Calculated properties

compound  space group  case  functional  remark  E_surf [J/m^2]
Ba2SrSi4  P42/mnm  (1 1 0) surface plane  r²SCAN  -  0.65
Mn9Cu2Al5  R-3m  (11-23) surface  r²SCAN  -  1.75
Li2Mo3Se4  P1  (011) surface  r²SCAN  -  0.51
PrRu2Si2  P4/nmm  (1 0 4) surface plane  r²SCAN  -  1.55
zinc-blende Ge0.5Si0.5  F-43m  (2 1 1) surface plane  r²SCAN  may be polar  1.40
K8Bi7SbO24  R3  (0001) surface  r²SCAN  -  0.26
Na2SnS3  C2/m  (1 1 -1) surface plane  r2SCAN+rVV10  -  0.58
Zr3NbMoMnGe3  Imm2  (0 5 1) surface plane  r²SCAN  -  1.98
MnSbS2Br  C2/m  (3 1 2) surface plane  r2SCAN+rVV10  -  0.43
BaTbCuTeS2  Pnma  (0 0 1) surface plane  r²SCAN  -  0.54
P2O5  C2/c  (1 1 0) surface plane  r²SCAN  -  0.64
Pt3Cu2Ga2  Ibam  (0 2 1) surface plane  r²SCAN  -  1.43
spinel Lu2CdSe4  -  (3 1 1) surface plane  r2SCAN+rVV10  -  0.80
CoSeS  P213  (2 1 0) surface plane  r²SCAN  -  0.74
TaNbAuN  Cmcm  (0 1 0) surface plane  r²SCAN  -  1.76
Bi2CuSbO4(TeO3)2  P-1  (1 1 0) surface plane  r²SCAN  -  0.30
LiZnBe3AsTe3  P3m1  (0001) surface  r²SCAN  may be polar  0.65
Ni3Mn3V4O16  R32  (10-11) surface plane  r2SCAN+U  may be polar  1.09
Ti3Ga  I4/mmm  (1 1 2) surface plane  r²SCAN  -  1.90
RbLa4InTe4  P2/m  (001) surface  r2SCAN+rVV10  -  0.47
Ac2Pd6Si  P4mm  (1 1 2) surface plane  r²SCAN  -  1.07
YFeNiSi2  I-4m2  (0 0 1) surface plane  r²SCAN  -  1.79
VRu2Os3  P-62m  (0001) surface plane  r²SCAN  -  2.71
Zr3WRe5  R-3  (11-26) surface  r²SCAN  -  2.99
Li3NbSe4  Pna21  (210) surface  r²SCAN  -  0.24
MnFeGa2  P4/mmm  (1 0 0) surface plane  r²SCAN  -  1.48
MgPtTe  F-43m  (1 1 0) surface plane  r²SCAN  -  0.64
Ti2C  P-3m1  (01-13) surface plane  r²SCAN  -  2.12
ordered TaNiIn0.75Ga0.25  P-43m  (3 1 1) surface plane, spin polarization neglected  GGA-PBEsol  may be polar  2.21
GaGeSe4  I-42m  (0 0 1) surface plane  r2SCAN+rVV10  -  0.14
Ca2GaNbO6  P21/c  (0 0 1) surface plane  r²SCAN  -  1.33
Zr3GeO7  C2/c  (1 0 0) surface plane  r²SCAN  -  0.06